Calculated properties

formula; symmetry; method; result; measured
BeSiP2; #122; r2SCAN+rVV10; "mass per unit volume 2.48 g/cm3; energy above the lowest-energy combination of other phases -154 meV/atom; cohesive energy 4.41 eV per atom"; -
KGe2N3; #36; r²SCAN; "mass per unit volume 4.80 g/cm3; energy above the lowest-energy combination of other phases -69 meV/atom; cohesive energy 4.09 eV per atom"; -
tetragonal Ni12P5; -; r²SCAN; "mass per unit volume 7.79 g/cm3; energy above the lowest-energy combination of other phases -2 meV/atom; cohesive energy 4.77 eV per atom; total density of states (TDOS) at EF 0.55 per eV per atom"; density 7.64 g/cm³ (X-ray)
Pt3CaGe; #129; r²SCAN; "mass per unit volume 12.58 g/cm3; energy above the lowest-energy combination of other phases 35 meV/atom; cohesive energy 5.40 eV per atom; total density of states (TDOS) at EF 0.25 per eV per atom"; -
Al16Ru7Sc6; #225; GGA-PBEsol; "mass per unit volume 5.06 g/cm3; energy above the lowest-energy combination of other phases 9 meV/atom; total density of states (TDOS) at EF 0.61 per eV per atom"; -
Th2PdZn16; R3m; r²SCAN; "mass per unit volume 8.86 g/cm3; energy above the lowest-energy combination of other phases -7 meV/atom; cohesive energy 2.40 eV per atom; total density of states (TDOS) at EF 0.27 per eV per atom"; -
Mn5Ge; #11; r²SCAN; "mass per unit volume 6.69 g/cm3; energy above the lowest-energy combination of other phases 43 meV/atom; cohesive energy 3.40 eV per atom; total density of states (TDOS) at EF 0.66 per eV per atom"; -
Mo2Gd2O7; #88; r2SCAN+U; "mass per unit volume 7.35 g/cm3; energy above the lowest-energy combination of other phases -30 meV/atom"; -
tetragonal zirconium oxide sulfide; -; r²SCAN; "mass per unit volume 5.60 g/cm3; energy above the lowest-energy combination of other phases 29 meV/atom; cohesive energy 6.58 eV per atom"; ZrOS (phase not stated): density 4.87 g/cm³
Ga2TlHo6; #71; r²SCAN; "mass per unit volume 9.19 g/cm3; energy above the lowest-energy combination of other phases 10 meV/atom; total density of states (TDOS) at EF 0.53 per eV per atom"; -
O3-MoLiO2; -; r2SCAN+rVV10; "mass per unit volume 6.36 g/cm3; energy above the lowest-energy combination of other phases 98 meV/atom; cohesive energy 5.38 eV per atom; total density of states (TDOS) at EF 0.23 per eV per atom"; -
Ce2Ba2O5; #55; r²SCAN; "mass per unit volume 5.98 g/cm3; energy above the lowest-energy combination of other phases 52 meV/atom; cohesive energy 6.15 eV per atom"; -
ordered Mg0.8Hg0.2S; #160; r2SCAN+rVV10; "mass per unit volume 3.30 g/cm3; energy above the lowest-energy combination of other phases 60 meV/atom; cohesive energy 3.68 eV per atom"; -
Li5GeP3; #15; r²SCAN; "mass per unit volume 2.23 g/cm3; energy above the lowest-energy combination of other phases 64 meV/atom; cohesive energy 3.04 eV per atom; total density of states (TDOS) at EF 0.09 per eV per atom"; Li5GeP3 (CaF2 type, Fm-3m): density 2.18 g/cm³ (X-ray density)
Ti4Ga2AlGe5; I-4m2; GGA-PBEsol; "mass per unit volume 6.40 g/cm3; energy above the lowest-energy combination of other phases 26 meV/atom; total density of states (TDOS) at EF 0.50 per eV per atom"; -
Fe2LaGe2; #139; GGA-PBEsol; "mass per unit volume 7.89 g/cm3; energy above the lowest-energy combination of other phases -9 meV/atom; total density of states (TDOS) at EF 0.71 per eV per atom"; -
Os3Hf3GeAs2; #189; r²SCAN; "mass per unit volume 15.11 g/cm3; energy above the lowest-energy combination of other phases 67 meV/atom; cohesive energy 6.56 eV per atom; total density of states (TDOS) at EF 0.39 per eV per atom"; -
Ni6NdGe4; #187; r²SCAN; "mass per unit volume 8.64 g/cm3; energy above the lowest-energy combination of other phases 19 meV/atom; total density of states (TDOS) at EF 0.61 per eV per atom"; -
DyTaO4; C2/c; r²SCAN; "mass per unit volume 9.22 g/cm3; energy above the lowest-energy combination of other phases 5 meV/atom"; -
Rh7Nb3; #65; r2SCAN+rVV10; "mass per unit volume 11.35 g/cm3; energy above the lowest-energy combination of other phases -8 meV/atom; cohesive energy 6.67 eV per atom; total density of states (TDOS) at EF 0.53 per eV per atom"; -
Bi3AsTe6; #160; r²SCAN; "mass per unit volume 7.03 g/cm3; energy above the lowest-energy combination of other phases 25 meV/atom; cohesive energy 2.51 eV per atom"; -
ScTe5; Cmcm; r2SCAN+rVV10; "mass per unit volume 5.61 g/cm3; energy above the lowest-energy combination of other phases 60 meV/atom; cohesive energy 3.30 eV per atom; total density of states (TDOS) at EF 0.26 per eV per atom"; -
CaLaGa3OS6; Cmm2; r²SCAN; "mass per unit volume 3.76 g/cm3; energy above the lowest-energy combination of other phases 1 meV/atom; cohesive energy 4.58 eV per atom"; -
SnAu2O3; #19; r²SCAN; "mass per unit volume 9.90 g/cm3; energy above the lowest-energy combination of other phases 370 meV/atom; cohesive energy 3.67 eV per atom"; -